AlH(CH$_3$)Cl on Al/Sc-terminated Al$_3$Sc(111); detailed balance with unit sticking on rev-vdW-DF2 (remark: this method missed its lab check on binding energies; some starts fell apart, so it may be short-lived); log10(k$_{des}$/s⁻¹) at 200 °C: -0.2; log10(k$_{des}$/s⁻¹) at 300 °C: 2.8; log10(k$_{des}$/s⁻¹) at 400 °C: 4.9
molybdenum disilicide (MoSi$_2$) in No. 139, cleavage along the (112) plane, C11b structure, cut between atomic planes 0.67 Å apart, with Si outermost on both sides; PBEsol on rescaled r2SCAN geometries (remark: not checked against measurements); relaxed W$_{sep}$ (1×1 cell, total for the two surfaces): 5.55 J/m²; ideal work of separation W$_{sep}$ to create two unrelaxed surfaces: 6.02 J/m²; σ$_{max}$ of the rigid traction–separation curve (estimated at the r²SCAN peak position): 44.1 GPa
MoF$_6$ + Zn(C$_2$H$_5$)$_2$ → Mo(C$_2$H$_5$)F$_5$ + Zn(C$_2$H$_5$)F (gas-phase ligand exchange); transition-state theory with Eckart tunneling on ωB97M-V//ωB97X-D3(BJ) (remark: not checked against measurements); log₁₀ reaction probability per collision (100 °C, high-pressure limit): -11.3; log₁₀ reaction probability per collision (200 °C, high-pressure limit): -10.2; log₁₀ reaction probability per collision (300 °C, high-pressure limit): -9.4; log₁₀ reaction probability per collision (400 °C, high-pressure limit): -8.9
unsupported (010) nanosheet comprising 2 cationic layers of orthorhombic Pca21-HfO$_2$, polar axis c, with 2 H2O taken up on each face per 26 Å² cell; one-shot HSE06 on r2SCAN+rVV10 orbitals and geometries (remark: not checked against measurements; sensitive to the arrangement of H); ionisation energy change ΔIE from the bare film (bulk band-edge reference, two-face average): -0.48 eV
bare TiN(100), reaction [C4H9O3P]H* + MoCl5 → [C4H9O3P]MoCl4* + HCl at a full inhibitor layer of butylphosphonic acid (bound by BuPO3H2 → PC4H10O3* + ½ H2; 5.6 per nm²), 1.78 nm² cell, gas at 10 Pa; transition-state theory on r2SCAN+rVV10 (remark: not checked against measurements; from a constrained structure, not a true saddle; the adsorbed precursor is ionized, so this holds only at about one per cell; with estimated vibrations); log10(A / s⁻¹) for the reaction from the adsorbed state at 400 °C: 10.8; log10 k$_{fwd}$ (k$_{fwd}$ in s⁻¹, adsorbed reactant) at 400 °C: -34.8
a-SiO$_2$ slab with 4.1 surface OH per nm², reaction [C4H10O3P]* + Mo(PhEt)2 → [C4H10O3P]Mo(PhEt)* + PhEt (Mo(PhEt)2 = bis(ethylbenzene)molybdenum) at a full inhibitor layer of butylphosphonic acid (bound by BuPO3H2 + OH* → PC4H10O3* + H2O; 3.4 per nm²), less one molecule per cell,, 1.45 nm² cell; rev-vdW-DF2//r2SCAN+rVV10 (remark: not checked against measurements; one patch of a glass that a learned potential made; the slab has a lower form); reaction energy from the separated reactants to the separated products: 2.56 eV
a-In-Ga-O (cation ratio In:Ga = 1:1), In atom (bonded to 6 O; 3.15 Å from the defect) at an O vacancy (charge +2; the missing O was bonded to 3 In; nearest metals In at 1.9 Å, In at 2.3 Å, In at 2.4 Å, In at 3.1 Å and Ga at 3.2 Å); r2SCAN meta-GGA (remark: such values missed their lab check, which had only other elements; a learned potential made the glass); ¹¹⁵In C_Q: -202 MHz; electric field gradient asymmetry parameter: 0.68
S substituting for Si at the coincidence interface of Si-terminated NiSi2(111) with Ti-terminated TiN(111), substituting for Si 0.8 Å from the interface plane, one solute atom per 0.88 nm², matched at 7:12 surface cells, rotated by 10.9°, TiN strained by -2.8% and -2.8%; r2SCAN meta-GGA (remark: not checked against measurements; an idealized interface, with no sites tried inside the TiN); segregation energy relative to a substitutional site in bulk NiSi$_2$ (negative = favorable segregation): -0.81 eV
a-Ga-Zn-O (cation ratio Ga:Zn = 1:1), O atom (bonded to 1 Ga and 2 Zn; 3.59 Å from the defect) at interstitial H (charge +1; as a hydroxyl; nearest metals Ga at 2.3 Å, Zn at 2.3 Å, Ga at 2.4 Å, Ga at 2.6 Å and Zn at 2.8 Å); r2SCAN meta-GGA (remark: such values missed their lab check; a learned potential made the glass); NQCC C_Q for ¹⁷O: 4.48 MHz; electric field gradient asymmetry parameter: 0.36
amorphous Si$_3$N$_4$, surface groups: 4.3 NH$_2$/nm² + 4.3 NH/nm², reaction RuO4 → RuO4* (in which the surface's Si-N bond parts) at a full inhibitor layer of CF3COOH (bound by CF3COOH + NH2* → C2O2F3* + NH3; 3.4 per nm²), less one molecule per cell,, 1.16 nm² cell; rev-vdW-DF2//r2SCAN+rVV10 (remark: not checked against measurements; a lower path may exist; a structure isn't fully relaxed; from a constrained structure, not a true saddle; its edge-sharing tetrahedra may be unusually reactive; one patch of a glass that a learned potential made; the slab has a lower form); apparent activation energy relative to the separated reactants: 4.17 eV; reaction barrier from the adsorbed state: 4.63 eV; transition-state destabilization by the inhibitor (positive if raised), inhibited minus uninhibited surface at their respective best sites: 3.84 eV
gas-phase reaction Al(C2H5)2Cl → Al(C2H5)2 + Cl; r2SCAN-D4//PBE0-D3(BJ) (remark: not checked against measurements); enthalpy change for the reaction at 298 K: 505.1 kJ mol⁻¹
clean (100)-oriented MgO surface, surface Mg atom (bonded to 5 O, and to O of the adsorbate; level with the adsorbate-free surface's top heavy atom; one of 3 alike) beside intact adsorbed W(CO)6, coverage 0.71 per nm²; HSE06 ΔSCF on r2SCAN+rVV10 geometries (remark: its lab check passed, but had no case like this; its calibration, in a metal, may not carry over); BE(Mg 2p3/2) relative to E$_{vac}$ of the surface prior to adsorption (single-line experimental calibration): 53.80 eV